Relaxed structures from a DFT study of these cases:
- tris(methylcyclopentadienyl)yttrium adsorbed on amorphous SiO2 with 4.1 OH per nm²
- the reaction O-H* + Y(MeCp)3 → O-Y(MeCp)2* + MeCpH (Y(MeCp)3 = tris(methylcyclopentadienyl)yttrium) on amorphous SiO2 with 4.1 OH per nm²

They can include metastable forms and reference structures, such as a clean host or a free molecule. Learned potentials proposed many of the starting structures, and made any amorphous part.

A slab (C18H33O60Si29Y), relaxed in r2SCAN+rVV10 with the first 34 atoms held:
141
Lattice="12.0481 0 0 -0.1842 12.0409 0 0 0 32.5" pbc="T T F"
H 6.495 8.504 6
H 1.397 2.37 6.221
H 5.891 4.253 6.189
H 11.44 11.547 6.236
O 0.269 11.59 6.618
O 0.771 2.226 6.933
O 8.161 3.645 7.092
H 10.634 4.226 7.212
Si 6.606 3.958 7.436
Si 6.571 8.685 7.449
Si 0.771 0.764 7.654
O 7.192 10.182 7.744
H 2.94 4.14 7.884
Si 9.444 3.98 8.027
O 5.941 2.668 8.148
O 7.549 7.546 8.092
O 5.076 8.57 8.086
O 2.237 0.405 8.21
O 6.488 5.182 8.481
O 9.145 0.083 8.704
O 11.695 0.874 8.784
O 9.067 5.368 8.81
O 3.884 10.753 8.875
O 9.703 2.679 8.951
Si 7.654 6.183 8.968
Si 7.948 10.878 9
Si 3.326 0.06 9.346
Si 10.2 1.178 9.301
Si 4.285 9.267 9.312
O 8.806 9.659 9.647
O 2.968 8.441 9.835
O 6.863 11.426 10.101
O 5.329 9.28 10.562
O 2.308 11.819 10.685
Si 3.017 4.295 9.326
O 3.018 5.892 9.442
O 4.469 1.164 9.658
Si 5.36 2.514 9.664
O 4.387 3.75 9.988
O 1.812 3.588 10.146
O 7.322 6.426 10.531
Si 2.853 7.014 10.559
O 6.527 2.61 10.798
O 10.333 1.097 10.906
O 1.402 6.78 11.248
Si 9.195 9.482 11.222
O 11.73 3.279 11.52
O 4.139 7.015 11.562
O 10.66 10.035 11.555
O 9.026 3.184 11.746
Si 1.299 3.312 11.662
O 9.004 7.966 11.719
Si 7.093 11.485 11.703
Si 10.445 2.383 11.897
Si 4.963 8.387 11.906
Si 7.599 2.442 12.002
Si 7.663 7.078 11.962
Si 2.004 0.278 12.144
O 7.923 0.86 12.095
O 8.167 10.362 12.105
O 1.944 1.912 12.208
O 0.325 11.799 12.414
O 6.407 7.979 12.495
O 1.69 4.58 12.624
Si 1.172 6.127 12.721
O 5.835 11.259 12.689
O 3.961 9.224 12.852
Si 11.37 10.635 12.881
O 7.963 6.014 13.134
O 11.708 6.135 13.321
O 2.762 11.595 13.253
O 10.698 1.897 13.403
O 7.109 2.821 13.501
O 0.127 9.366 13.485
O 1.932 7.217 13.671
Si 3.358 10.249 13.949
O 10.308 11.342 13.919
Si 5.948 11.233 14.335
H 4.378 3.649 14.436
Si 1.13 8.457 14.387
Si 10.287 0.825 14.537
H 8.019 10.382 14.472
Si 8.266 6.337 14.708
O 6.231 0.709 14.83
Si 7.301 1.902 14.846
Si 11.226 6.523 14.844
O 9.718 7.068 14.797
O 7.139 10.253 14.847
O 2.266 9.489 14.884
O 4.569 10.658 14.924
O 8.754 1.165 14.951
H 3.697 1.156 15.173
C 3.694 3.381 15.231
H 7.036 8.182 15.183
O 7.121 7.238 15.377
O 0.163 7.684 15.444
O 8.376 4.925 15.526
C 3.326 2.07 15.609
H 0.073 1.26 15.792
H 9.276 4.746 15.846
O 11.187 5.196 15.786
O 11.186 1.031 15.858
C 2.971 4.285 16.038
H -0.053 4.699 15.966
H 3.057 5.363 16.01
O 6.889 2.812 16.133
H 7.3 3.705 16.098
C 2.389 2.17 16.662
H 5.647 5.96 16.818
C 2.174 3.546 16.946
H 1.941 1.346 17.199
H 6.61 0.084 17.284
H 3.783 11.659 17.301
Y 4.828 2.893 17.707
C 5.554 5.447 17.763
H 1.109 5.17 17.885
C 4.519 0.18 18.04
C 5.905 0.434 18.022
H 0.287 3.607 18.001
C 1.266 4.096 18.01
H 7.622 4.688 18.136
H 3.447 5.838 18.353
C 6.596 4.785 18.461
C 4.402 5.385 18.573
H 1.969 0.02 19.023
H 1.667 3.959 19.018
C 3.97 0.776 19.2
C 6.23 1.186 19.171
H 7.217 1.525 19.449
C 2.56 0.65 19.689
C 6.079 4.325 19.685
H 2.044 1.611 19.776
C 4.712 4.679 19.761
C 5.037 1.397 19.896
H 6.625 3.783 20.442
H 2.535 0.187 20.679
H 4.949 1.908 20.843
H 3.102 3.624 20.786
C 3.799 4.457 20.929
H 3.199 5.346 21.13
H 4.374 4.235 21.83

A slab (C18H33O60Si29Y), relaxed in r2SCAN+rVV10 with the first 34 atoms held:
141
Lattice="12.0481 0 0 -0.1842 12.0409 0 0 0 32.5" pbc="T T F"
H 6.495 8.504 6
H 1.397 2.37 6.221
H 5.891 4.253 6.189
H 11.44 11.547 6.236
O 0.269 11.59 6.618
O 0.771 2.226 6.933
O 8.161 3.645 7.092
H 10.634 4.226 7.212
Si 6.606 3.958 7.436
Si 6.571 8.685 7.449
Si 0.771 0.764 7.654
O 7.192 10.182 7.744
H 2.94 4.14 7.884
Si 9.444 3.98 8.027
O 5.941 2.668 8.148
O 7.549 7.546 8.092
O 5.076 8.57 8.086
O 2.237 0.405 8.21
O 6.488 5.182 8.481
O 9.145 0.083 8.704
O 11.695 0.874 8.784
O 9.067 5.368 8.81
O 3.884 10.753 8.875
O 9.703 2.679 8.951
Si 7.654 6.183 8.968
Si 7.948 10.878 9
Si 3.326 0.06 9.346
Si 10.2 1.178 9.301
Si 4.285 9.267 9.312
O 8.806 9.659 9.647
O 2.968 8.441 9.835
O 6.863 11.426 10.101
O 5.329 9.28 10.562
O 2.308 11.819 10.685
Si 3.018 4.295 9.324
O 3.024 5.892 9.436
O 4.469 1.163 9.656
Si 5.359 2.513 9.664
O 4.385 3.747 9.991
O 1.805 3.591 10.135
O 7.321 6.426 10.531
Si 2.852 7.013 10.553
O 6.521 2.599 10.803
O 10.338 1.106 10.906
O 1.397 6.778 11.234
Si 9.195 9.482 11.222
O 11.72 3.296 11.513
Si 1.291 3.317 11.65
O 4.137 7.013 11.557
O 10.655 10.045 11.561
O 9.006 7.965 11.716
Si 7.096 11.485 11.703
O 9.013 3.189 11.753
Si 10.438 2.397 11.893
Si 4.963 8.383 11.902
Si 7.594 2.431 12.006
Si 7.667 7.076 11.961
Si 2.004 0.28 12.144
O 7.943 0.854 12.087
O 8.157 10.35 12.104
O 1.93 1.914 12.189
O 0.331 11.792 12.431
O 6.404 7.966 12.498
O 1.694 4.584 12.608
Si 1.173 6.13 12.71
O 5.844 11.281 12.703
O 3.958 9.23 12.837
Si 11.357 10.643 12.895
O 7.988 6.009 13.124
O 11.718 6.126 13.325
O 2.78 11.615 13.255
O 10.696 1.916 13.4
H 4.716 4.363 13.374
O 7.082 2.784 13.502
O 0.095 9.369 13.511
O 1.93 7.236 13.646
Si 3.364 10.255 13.939
O 10.281 11.361 13.914
H 3.995 5.806 14.087
C 4.464 4.85 14.319
Si 5.967 11.214 14.349
H 4.055 1.951 14.378
Si 1.127 8.465 14.386
Si 10.287 0.847 14.536
H 8.032 10.346 14.454
Si 8.307 6.306 14.698
H 5.407 5.078 14.827
O 9.752 7.04 14.817
O 7.155 10.216 14.834
O 6.261 0.671 14.897
Si 7.288 1.904 14.871
Si 11.263 6.498 14.861
O 2.263 9.503 14.867
O 4.584 10.63 14.916
O 8.763 1.209 14.977
C 3.47 2.568 15.045
C 3.558 3.982 15.139
H 7.056 8.136 15.185
O 7.162 7.195 15.386
O 8.421 4.877 15.486
O 0.191 7.671 15.453
H 0.045 1.463 15.713
O 11.238 1.028 15.824
H 9.315 4.702 15.827
O 11.254 5.167 15.795
C 2.463 2.114 15.917
H 0.019 4.648 15.895
H 2.212 1.079 16.103
O 6.824 2.835 16.128
H 7.265 3.711 16.113
C 2.603 4.392 16.095
H 4.301 6.901 16.054
H 2.422 5.408 16.41
C 1.945 3.238 16.605
H 4.008 11.982 16.741
C 4.154 7.036 17.127
H 6.746 5.689 17.161
H 3.09 7.195 17.316
H 1.202 3.22 17.394
H 4.665 7.964 17.402
Y 4.544 3.067 17.56
C 4.414 0.427 17.676
H 6.644 0.444 17.705
C 5.998 5.377 17.872
C 4.692 5.9 17.939
C 5.706 0.7 18.181
H 2.404 0.82 18.555
C 3.48 0.89 18.625
C 6.206 4.517 18.981
C 4.065 5.305 19.061
H 7.127 4.01 19.225
C 5.584 1.31 19.447
H 3.06 5.518 19.402
C 4.199 1.447 19.707
C 5.012 4.49 19.726
H 7.649 1.733 19.857
C 6.706 1.597 20.389
H 3.764 1.855 20.609
H 4.842 3.952 20.644
H 6.527 2.486 20.995
H 6.844 0.76 21.08

A slab (C18H33O60Si29Y), relaxed in r2SCAN+rVV10 with the first 34 atoms held:
141
Lattice="12.0481 0 0 -0.1842 12.0409 0 0 0 32.5" pbc="T T F"
H 6.495 8.504 6
H 1.397 2.37 6.221
H 5.891 4.253 6.189
H 11.44 11.547 6.236
O 0.269 11.59 6.618
O 0.771 2.226 6.933
O 8.161 3.645 7.092
H 10.634 4.226 7.212
Si 6.606 3.958 7.436
Si 6.571 8.685 7.449
Si 0.771 0.764 7.654
O 7.192 10.182 7.744
H 2.94 4.14 7.884
Si 9.444 3.98 8.027
O 5.941 2.668 8.148
O 7.549 7.546 8.092
O 5.076 8.57 8.086
O 2.237 0.405 8.21
O 6.488 5.182 8.481
O 9.145 0.083 8.704
O 11.695 0.874 8.784
O 9.067 5.368 8.81
O 3.884 10.753 8.875
O 9.703 2.679 8.951
Si 7.654 6.183 8.968
Si 7.948 10.878 9
Si 3.326 0.06 9.346
Si 10.2 1.178 9.301
Si 4.285 9.267 9.312
O 8.806 9.659 9.647
O 2.968 8.441 9.835
O 6.863 11.426 10.101
O 5.329 9.28 10.562
O 2.308 11.819 10.685
Si 3.014 4.294 9.33
O 3.007 5.89 9.463
O 4.469 1.165 9.66
Si 5.364 2.515 9.668
O 4.385 3.749 9.988
O 1.81 3.584 10.152
O 7.315 6.419 10.534
Si 2.848 7.021 10.574
O 6.524 2.617 10.81
O 10.352 1.097 10.901
Si 9.199 9.468 11.215
O 1.406 6.795 11.281
O 11.724 3.286 11.535
O 10.685 9.987 11.505
O 4.134 7.028 11.578
Si 1.291 3.313 11.665
O 8.998 7.954 11.711
Si 7.114 11.489 11.704
O 9.037 3.187 11.761
Si 10.448 2.373 11.903
Si 4.96 8.401 11.91
O 7.973 0.86 12.034
Si 7.611 2.431 12.002
Si 7.652 7.08 11.963
Si 2.007 0.282 12.142
O 8.181 10.357 12.102
O 1.939 1.916 12.22
O 0.335 11.777 12.379
O 6.405 7.996 12.493
O 1.684 4.578 12.634
Si 1.175 6.128 12.748
O 5.874 11.326 12.731
O 3.967 9.263 12.844
Si 11.424 10.568 12.82
O 7.933 6.04 13.162
O 11.712 6.16 13.343
O 2.768 11.632 13.275
O 10.718 1.842 13.394
O 0.228 9.314 13.377
O 7.135 2.749 13.517
O 1.97 7.176 13.719
H 3.744 3.891 13.862
O 10.355 11.221 13.875
Si 3.371 10.278 13.955
Si 1.175 8.451 14.379
Si 5.97 11.266 14.38
Si 10.33 0.699 14.467
H 8.035 10.404 14.544
H 4.213 2.379 14.64
Si 8.252 6.444 14.718
O 9.704 7.19 14.731
O 8.777 0.96 14.833
C 4.002 3.434 14.82
Si 11.198 6.604 14.842
Si 7.404 1.849 14.869
O 2.29 9.499 14.886
O 7.14 10.244 14.865
O 4.581 10.677 14.932
O 6.255 0.715 14.965
H 4.924 3.907 15.163
H 7.02 8.294 15.152
O 7.11 7.356 15.379
O 0.157 7.751 15.435
O 8.395 5.084 15.605
O 11.305 0.828 15.748
H 1.895 1.626 15.757
C 2.893 3.599 15.812
O 11.097 5.314 15.82
H 11.708 1.691 15.897
H 9.313 4.93 15.898
H 7.584 3.714 16.025
C 1.917 2.634 16.145
O 7.289 2.786 16.16
H 11.9 4.908 16.203
H 3.172 5.687 16.516
C 2.605 4.768 16.558
H 3.976 0.291 16.666
C 1.047 3.185 17.118
H 5.792 5.596 17.307
C 1.471 4.523 17.364
H 0.233 2.682 17.626
C 3.741 0.46 17.707
H 1.52 0.297 17.77
H 6.57 1.382 17.915
H 6.892 4.48 18.127
H 1.038 5.206 18.082
H 6.332 11.692 18.208
C 2.455 0.451 18.289
C 6.169 5.281 18.284
Y 3.327 2.946 18.48
C 6.19 0.62 18.597
C 4.7 0.653 18.743
H 6.711 6.137 18.696
H 3.453 6.305 18.801
C 5.076 4.848 19.21
C 3.816 5.463 19.372
H 6.674 0.765 19.564
C 2.602 0.692 19.674
C 3.988 0.785 19.948
C 5.155 3.799 20.165
H 6.007 3.149 20.307
H 1.804 0.727 20.403
C 3.113 4.793 20.396
H 2.127 5.044 20.763
H 4.436 0.944 20.918
C 3.951 3.773 20.902
H 3.708 3.1 21.71

A slab (C18H33O60Si29Y), relaxed in r2SCAN+rVV10 with the first 34 atoms held:
141
Lattice="12.0481 0 0 -0.1842 12.0409 0 0 0 32.5" pbc="T T F"
H 6.495 8.504 6
H 1.397 2.37 6.221
H 5.891 4.253 6.189
H 11.44 11.547 6.236
O 0.269 11.59 6.618
O 0.771 2.226 6.933
O 8.161 3.645 7.092
H 10.634 4.226 7.212
Si 6.606 3.958 7.436
Si 6.571 8.685 7.449
Si 0.771 0.764 7.654
O 7.192 10.182 7.744
H 2.94 4.14 7.884
Si 9.444 3.98 8.027
O 5.941 2.668 8.148
O 7.549 7.546 8.092
O 5.076 8.57 8.086
O 2.237 0.405 8.21
O 6.488 5.182 8.481
O 9.145 0.083 8.704
O 11.695 0.874 8.784
O 9.067 5.368 8.81
O 3.884 10.753 8.875
O 9.703 2.679 8.951
Si 7.654 6.183 8.968
Si 7.948 10.878 9
Si 3.326 0.06 9.346
Si 10.2 1.178 9.301
Si 4.285 9.267 9.312
O 8.806 9.659 9.647
O 2.968 8.441 9.835
O 6.863 11.426 10.101
O 5.329 9.28 10.562
O 2.308 11.819 10.685
Si 3.013 4.29 9.325
O 3.025 5.888 9.432
O 4.472 1.161 9.657
Si 5.36 2.513 9.664
O 4.382 3.743 9.993
O 1.801 3.585 10.136
O 7.322 6.425 10.532
Si 2.855 7.01 10.548
O 6.532 2.606 10.792
O 10.339 1.104 10.908
O 1.404 6.771 11.233
Si 9.196 9.481 11.22
O 11.73 3.282 11.546
O 4.144 7.012 11.548
O 10.662 10.032 11.551
Si 1.304 3.308 11.659
O 9.004 7.967 11.718
Si 7.095 11.488 11.701
O 9.025 3.181 11.772
Si 10.447 2.381 11.915
Si 4.963 8.382 11.902
Si 7.595 2.437 12.003
Si 7.666 7.077 11.962
Si 2.006 0.274 12.148
O 7.936 0.857 12.09
O 8.161 10.356 12.104
O 1.941 1.904 12.19
O 0.332 11.781 12.433
O 6.405 7.969 12.5
O 1.723 4.579 12.604
Si 1.196 6.12 12.71
O 5.837 11.278 12.691
O 3.96 9.224 12.842
Si 11.362 10.627 12.887
O 7.991 6.017 13.13
H 4.935 4.629 13.338
O 11.741 6.108 13.325
O 2.782 11.608 13.257
O 10.696 1.884 13.422
O 7.064 2.802 13.49
O 0.097 9.356 13.513
O 1.947 7.236 13.64
Si 3.364 10.25 13.944
O 10.262 11.326 13.898
H 4.196 6.054 14.068
H 4.23 2.2 14.233
C 4.654 5.089 14.288
Si 5.953 11.231 14.336
Si 1.136 8.454 14.384
H 8.008 10.346 14.351
Si 10.24 0.805 14.524
Si 8.325 6.321 14.699
H 5.577 5.296 14.837
O 9.778 7.038 14.807
O 7.17 10.268 14.824
O 6.206 0.698 14.87
O 8.715 1.19 14.942
Si 7.251 1.916 14.855
C 3.626 2.795 14.904
Si 11.283 6.48 14.857
O 2.264 9.499 14.872
O 4.587 10.623 14.919
C 3.716 4.205 15.049
H 7.093 8.171 15.178
O 7.206 7.236 15.397
O 8.427 4.895 15.495
O 0.208 7.655 15.453
C 2.575 2.318 15.702
O 11.217 0.992 15.798
H 2.265 1.289 15.795
H 0 4.585 15.832
H 9.325 4.709 15.818
O 11.258 5.148 15.787
C 2.716 4.588 15.968
H 4.469 7.059 16.022
O 6.823 2.848 16.124
H 7.275 3.72 16.103
H 2.518 5.594 16.304
C 2.027 3.419 16.398
H 11.047 0.491 16.598
H 4.205 12.001 16.798
H 1.239 3.371 17.141
C 4.29 7.186 17.09
H 6.833 5.719 17.201
H 3.225 7.372 17.245
H 6.892 11.989 17.187
H 4.816 8.097 17.394
Y 4.505 3.21 17.496
C 4.416 0.529 17.713
C 6.046 5.445 17.885
C 4.763 6.028 17.91
H 2.265 0.929 18.124
C 6.984 0.395 18.177
H 7.709 1.21 18.251
C 3.299 1.031 18.415
C 5.586 0.855 18.45
H 7.095 11.671 18.901
C 6.175 4.578 19.003
C 4.074 5.464 19.011
H 7.059 4.019 19.276
H 3.068 5.722 19.315
C 5.177 1.576 19.588
C 3.769 1.699 19.564
C 4.959 4.611 19.709
H 5.837 1.967 20.347
H 3.158 2.185 20.311
H 4.73 4.076 20.616

A slab (C18H33O60Si29Y), relaxed in r2SCAN+rVV10 with the first 34 atoms held:
141
Lattice="12.0481 0 0 -0.1842 12.0409 0 0 0 32.5" pbc="T T F"
H 6.495 8.504 6
H 1.397 2.37 6.221
H 5.891 4.253 6.189
H 11.44 11.547 6.236
O 0.269 11.59 6.618
O 0.771 2.226 6.933
O 8.161 3.645 7.092
H 10.634 4.226 7.212
Si 6.606 3.958 7.436
Si 6.571 8.685 7.449
Si 0.771 0.764 7.654
O 7.192 10.182 7.744
H 2.94 4.14 7.884
Si 9.444 3.98 8.027
O 5.941 2.668 8.148
O 7.549 7.546 8.092
O 5.076 8.57 8.086
O 2.237 0.405 8.21
O 6.488 5.182 8.481
O 9.145 0.083 8.704
O 11.695 0.874 8.784
O 9.067 5.368 8.81
O 3.884 10.753 8.875
O 9.703 2.679 8.951
Si 7.654 6.183 8.968
Si 7.948 10.878 9
Si 3.326 0.06 9.346
Si 10.2 1.178 9.301
Si 4.285 9.267 9.312
O 8.806 9.659 9.647
O 2.968 8.441 9.835
O 6.863 11.426 10.101
O 5.329 9.28 10.562
O 2.308 11.819 10.685
Si 3.017 4.29 9.326
O 3.031 5.888 9.435
O 4.47 1.161 9.657
Si 5.362 2.51 9.663
O 4.382 3.741 9.992
O 1.803 3.595 10.145
O 7.314 6.428 10.531
Si 2.862 7.011 10.55
O 6.532 2.604 10.788
O 10.335 1.1 10.906
O 1.407 6.774 11.231
Si 9.201 9.48 11.219
O 11.724 3.279 11.541
O 4.143 7.012 11.559
O 10.667 10.033 11.551
Si 1.295 3.307 11.66
O 9.012 7.957 11.706
Si 7.097 11.465 11.714
O 9.019 3.173 11.778
Si 10.441 2.372 11.916
Si 4.958 8.391 11.903
Si 7.589 2.423 12.002
Si 7.659 7.096 11.953
Si 2.007 0.276 12.144
O 7.924 0.847 12.092
O 8.169 10.343 12.094
O 1.945 1.911 12.205
O 0.336 11.783 12.409
O 6.403 7.989 12.496
O 1.704 4.576 12.623
Si 1.181 6.122 12.7
O 5.857 11.238 12.729
O 3.941 9.223 12.835
Si 11.371 10.629 12.883
O 7.95 6.036 13.135
O 11.716 6.124 13.296
O 2.772 11.607 13.255
O 10.702 1.879 13.418
O 7.047 2.788 13.487
O 0.123 9.345 13.476
O 1.94 7.202 13.662
Si 3.355 10.251 13.939
O 10.344 11.345 13.933
H 4.044 2.734 14.411
Si 1.134 8.448 14.374
Si 5.97 11.201 14.381
Si 10.261 0.808 14.549
Si 8.3 6.328 14.693
Si 7.266 1.89 14.843
Si 11.242 6.509 14.818
O 9.74 7.066 14.782
O 6.22 0.679 14.897
O 8.74 1.216 14.95
O 2.261 9.486 14.872
O 7.215 10.365 14.949
O 4.564 10.623 14.923
H 7.198 9.397 14.978
C 3.451 2.648 15.311
O 7.208 7.33 15.34
O 0.183 7.655 15.435
H 2.594 4.684 15.517
O 8.425 4.9 15.482
H 9.34 4.696 15.749
O 11.183 5.166 15.743
H 11.933 4.563 15.794
H 5.239 5.634 15.808
H 3.778 0.534 15.934
H 0.024 0.954 15.905
O 11.114 1.041 15.902
C 2.66 3.668 15.882
H 7.294 3.71 16.047
C 3.301 1.486 16.104
O 6.833 2.845 16.099
H 6.676 7.048 16.101
C 5.205 5.595 16.89
C 2.044 3.161 17.054
C 2.432 1.803 17.17
H 3.055 5.982 17.305
H 4.716 10.968 17.409
H 7.321 5.184 17.538
Y 4.755 3.094 17.672
C 4.04 5.737 17.672
H 1.069 4.938 17.806
C 6.282 5.327 17.788
H 6.971 0.562 17.883
H 0.071 3.483 17.861
H 2.108 1.136 17.955
C 1.093 3.86 17.978
H 3.135 11.392 18.059
C 4.197 11.313 18.302
C 6.264 1.02 18.562
C 4.959 0.55 18.814
H 1.359 3.704 19.026
C 4.367 5.526 19.029
C 5.761 5.294 19.089
H 4.291 10.527 19.057
C 6.511 2.15 19.381
H 7.43 2.715 19.423
C 4.378 1.425 19.764
H 2.418 5.849 19.868
H 6.332 5.114 19.987
C 5.344 2.391 20.135
H 3.389 1.324 20.192
C 3.441 5.666 20.196
H 3.434 4.778 20.833
H 3.739 6.507 20.828
H 5.206 3.167 20.872

A slab (H12O60Si29), relaxed in r2SCAN+rVV10 with the first 34 atoms held:
101
Lattice="12.0481 0 0 -0.1842 12.0409 0 0 0 32.5" pbc="T T F"
H 6.495 8.504 6
H 1.397 2.37 6.221
H 5.891 4.253 6.189
H 11.44 11.547 6.236
O 0.269 11.591 6.618
O 0.771 2.226 6.933
O 8.161 3.645 7.092
H 10.633 4.226 7.212
Si 6.606 3.958 7.436
Si 6.571 8.685 7.449
Si 0.771 0.764 7.654
O 7.192 10.182 7.744
H 2.94 4.14 7.884
Si 9.444 3.98 8.027
O 5.941 2.668 8.148
O 7.549 7.546 8.092
O 5.076 8.57 8.086
O 2.237 0.405 8.21
O 6.488 5.182 8.481
O 9.145 0.083 8.704
O 11.695 0.874 8.784
O 9.067 5.368 8.81
O 3.884 10.753 8.875
O 9.703 2.679 8.951
Si 7.654 6.183 8.968
Si 7.948 10.878 9.001
Si 3.326 0.06 9.347
Si 10.2 1.178 9.301
Si 4.285 9.267 9.312
O 8.806 9.659 9.647
O 2.968 8.441 9.835
O 6.863 11.426 10.101
O 5.329 9.28 10.562
O 2.308 11.819 10.685
Si 3.017 4.295 9.329
O 3.016 5.892 9.453
O 4.471 1.165 9.66
Si 5.367 2.515 9.67
O 4.386 3.747 9.988
O 1.809 3.596 10.157
O 7.322 6.419 10.536
Si 2.854 7.018 10.568
O 6.529 2.624 10.809
O 10.351 1.095 10.902
Si 9.196 9.473 11.216
O 1.409 6.78 11.271
O 11.73 3.277 11.549
O 10.681 9.997 11.504
O 4.136 7.026 11.574
Si 1.298 3.308 11.669
O 9.001 7.96 11.715
Si 7.106 11.491 11.705
O 9.043 3.181 11.776
Si 10.452 2.363 11.913
Si 4.96 8.4 11.91
O 7.964 0.862 12.034
Si 7.609 2.435 12.01
Si 7.655 7.083 11.966
Si 2.011 0.279 12.143
O 8.178 10.362 12.104
O 1.948 1.913 12.218
O 0.336 11.779 12.374
O 6.407 7.998 12.489
O 1.689 4.568 12.65
Si 1.179 6.119 12.738
O 5.862 11.323 12.725
O 3.964 9.254 12.846
Si 11.427 10.573 12.816
O 7.94 6.052 13.171
O 11.714 6.14 13.341
O 2.765 11.619 13.268
O 10.726 1.829 13.404
O 0.224 9.309 13.367
O 7.133 2.759 13.522
O 1.965 7.17 13.71
O 10.371 11.223 13.887
Si 3.37 10.273 13.956
Si 1.173 8.449 14.367
Si 5.951 11.279 14.377
Si 10.301 0.702 14.473
H 8.015 10.42 14.491
Si 8.236 6.461 14.73
O 8.741 0.927 14.805
Si 11.196 6.6 14.831
O 9.705 7.181 14.758
O 6.221 0.73 14.948
Si 7.382 1.85 14.873
O 2.282 9.494 14.883
O 7.135 10.267 14.857
O 4.574 10.67 14.937
H 7.028 8.341 15.132
O 7.112 7.405 15.367
O 0.155 7.745 15.422
O 8.343 5.11 15.632
O 11.248 0.964 15.759
O 11.11 5.307 15.825
H 11.84 4.689 15.899
H 9.25 4.924 15.926
H 7.539 3.697 16.069
O 7.321 2.752 16.185
H 11.076 0.486 16.572

A slab (C12H25O60Si29Y), relaxed in r2SCAN+rVV10 with the first 34 atoms held:
127
Lattice="12.0481 0 0 -0.1842 12.0409 0 0 0 32.5" pbc="T T F"
H 6.495 8.504 6
H 1.397 2.37 6.221
H 5.891 4.253 6.189
H 11.44 11.547 6.236
O 0.269 11.591 6.618
O 0.771 2.226 6.933
O 8.161 3.645 7.092
H 10.633 4.226 7.212
Si 6.606 3.958 7.436
Si 6.571 8.685 7.449
Si 0.771 0.764 7.654
O 7.192 10.182 7.744
H 2.94 4.14 7.884
Si 9.444 3.98 8.027
O 5.941 2.668 8.148
O 7.549 7.546 8.092
O 5.076 8.57 8.086
O 2.237 0.405 8.21
O 6.488 5.182 8.481
O 9.145 0.083 8.704
O 11.695 0.874 8.784
O 9.067 5.368 8.81
O 3.884 10.753 8.875
O 9.703 2.679 8.951
Si 7.654 6.183 8.968
Si 7.948 10.878 9.001
Si 3.326 0.06 9.347
Si 10.2 1.178 9.301
Si 4.285 9.267 9.312
O 8.806 9.659 9.647
O 2.968 8.441 9.835
O 6.863 11.426 10.101
O 5.329 9.28 10.562
O 2.308 11.819 10.685
Si 3.012 4.291 9.33
O 2.995 5.887 9.466
O 4.469 1.166 9.661
Si 5.367 2.516 9.671
O 4.384 3.75 9.986
O 1.806 3.579 10.15
O 7.32 6.417 10.537
Si 2.845 7.022 10.573
O 6.526 2.626 10.814
O 10.349 1.089 10.901
Si 9.198 9.473 11.216
O 1.401 6.798 11.286
O 10.685 9.989 11.505
O 11.726 3.269 11.551
O 4.131 7.027 11.576
Si 1.291 3.305 11.663
O 9.001 7.957 11.712
Si 7.109 11.49 11.705
O 9.044 3.178 11.771
Si 10.449 2.35 11.924
Si 4.961 8.398 11.907
O 7.96 0.862 12.037
Si 7.611 2.436 12.011
Si 7.656 7.083 11.965
Si 2.005 0.279 12.138
O 8.177 10.358 12.101
O 1.946 1.914 12.226
O 0.336 11.775 12.375
O 6.405 7.995 12.49
O 1.689 4.574 12.632
Si 1.181 6.124 12.748
O 5.865 11.321 12.728
O 3.965 9.254 12.846
Si 11.417 10.575 12.822
O 7.94 6.055 13.175
O 2.767 11.626 13.268
O 10.717 1.82 13.409
O 11.724 6.13 13.376
O 0.231 9.312 13.367
O 7.142 2.762 13.526
O 1.968 7.174 13.723
O 10.364 11.219 13.884
Si 3.377 10.277 13.95
Si 1.178 8.459 14.368
Si 5.962 11.284 14.378
Si 10.346 0.696 14.526
H 8.04 10.474 14.581
Si 8.237 6.474 14.73
O 8.764 0.94 14.823
O 9.708 7.19 14.755
Si 7.409 1.848 14.872
H 1.254 3.716 14.921
Si 11.2 6.618 14.854
O 2.289 9.506 14.887
O 7.141 10.272 14.868
O 4.578 10.68 14.935
O 6.236 0.734 14.954
H 2.419 1.327 15.022
H 7.045 8.363 15.122
O 7.12 7.427 15.366
O 0.164 7.763 15.437
O 8.337 5.128 15.643
O 11.257 0.867 15.805
C 2.328 2.017 15.848
C 1.7 3.281 15.806
H 9.243 4.941 15.939
O 11.105 5.351 15.884
H 7.52 3.705 16.061
H 11.895 4.847 16.108
O 7.321 2.756 16.186
C 1.812 3.867 17.093
H 4.692 0.747 17.247
C 2.847 1.815 17.151
H 3.107 11.738 17.213
Y 0.2 1.808 17.398
H 1.501 4.861 17.39
C 3.664 0.646 17.606
H 9.049 2.076 17.807
C 2.52 2.957 17.917
C 9.892 2.102 18.484
H 10.407 4.276 18.553
H 3.699 0.582 18.695
H 2.799 3.121 18.948
C 10.627 3.259 18.854
H 9.97 12.011 19.044
C 10.477 0.998 19.131
C 11.644 2.879 19.767
C 11.565 1.475 19.915
H 0.836 4.639 19.911
C 0.493 3.803 20.525
H 0.143 0.881 20.568
H 1.371 3.283 20.911
H -0.036 4.228 21.382
